compound	symmetry	theory	cell volume per atom [Å³/atom]
tetragonal Hf2NbRu3	No. 123	r²SCAN	16.4